Within HSE06, La6In2Al(10-10) in P-62m (film 14.6 angstroms in thickness) is found to have a WF of 2.64 eV.

Within HSE06+D3(BJ), a sheet of NbAsSe5 in P21/m (1 layer) is found to have a WF of 4.82 eV.

A (001) slab of Mg2ZnO3 (~13 Å slab cut parallel to {100} of the cubic parent structure, with Hg occupying the outermost Zn sites) was studied in PBEsol, where its WF equals 3.48 eV.

UCu2P2(11-20) in P-3m1 (film 7.7 angstroms in thickness) was studied in LDA, where its WF equals 3.99 eV.

Mn5FeCo4(110) in P4/mmm (film 7.9 angstroms in thickness) was studied in optPBE-vdW, where its WF equals 4.89 eV.

Within HSE06, MgZr6Bi2(10-10) in P-62m (film 13.5 angstroms in thickness) is found to have a WF of 3.40 eV.

A (010) film of Ba2PtAuAl4 (about 8 Å thick (on the ordered crystal's own axes)) was studied in PBEsol, where its WF equals 3.74 eV.

DyAgSn(10-10) in P6_3mc (film 4.1 angstroms in thickness) was studied in PBEsol, where its WF equals 4.12 eV.

ScZrN2(11-20) in R-3m (film 6.4 angstroms in thickness) was studied in HSE12s, where its WF equals 2.71 eV.

D03 Ta3W(110) in Fm-3m (film 6.9 angstroms in thickness) was studied in HSE06, where its WF equals 4.92 eV.

A (100) slab of Pd4AgSn (≈8-Å-thick layer with the outermost Pd substituted by Au, indices in the ordered crystal's lattice basis) was studied in TM, where its WF equals 4.96 eV.

Within r²SCAN+D3(BJ), CaPdAgSi2(100) in I-4m2 (film 10.5 angstroms in thickness) is found to have a WF of 4.13 eV.

Within LDA, AlB2As3(100) in I-4m2 (film 7.1 angstroms in thickness) is found to have a WF of 4.93 eV.

Within r2SCAN, the (100) surface of NbW8 in I4/mmm (14.3 Å film) is found to have a WF of 4.35 eV.

Within LDA, the (11-20) surface of ZrV3C4 in R-3m (6.0 Å film) is found to have a WF of 3.85 eV.

V7Sn(100) in I4/mmm (film 8.5 angstroms in thickness) was studied in LDA, where its WF equals 4.90 eV.

Within r²SCAN+SOC, SrMg2PtGe(100) in I4mm (film 6.6 angstroms in thickness) is found to have a WF of 3.35 eV.

Within PBEsol, the (001) surface of Ni4S in P-421c (10.0 Å film) is found to have a WF of 4.56 eV.

PdNiAu6(100) in I4/mmm (film 8.1 angstroms in thickness) was studied in HISS, where its WF equals 5.20 eV.

Within LDA, an atomically thin sheet of WVS4 in Pmma (2-layer stack) is found to have a WF of 6.15 eV.

Within BEEF-vdW, a (10-10) slab of VNi3 (thickness ≈ 8 Å, Cu substituted for the outermost Ni) is found to have a WF of 4.87 eV.

Within optB88-vdW, a (0001) slab of Sc4Pd2Ag (thickness: approx. 15 Å, indexing: ordered cell) is found to have a WF of 2.78 eV.

Within HISS, a (110) film of MgTiZn2 (about 9 Å thick) is found to have a WF of 4.31 eV.

Mn2Co2SiGe(11-20) in P-6m2 (film 7.9 angstroms in thickness) was studied in vdW-DF2, where its WF equals 4.99 eV.